Calculated properties

compound; system; functional; R(B-H) in the transition-state geometry, bond broken [Å]; νi(TS), lower bound [cm⁻¹]
bare TiN film surface, (100) orientation; reaction B2H6 → H* + B2H5* (dissociative adsorption), lateral cell area of 1.16 nm²; r2SCAN+rVV10; 2.54; 369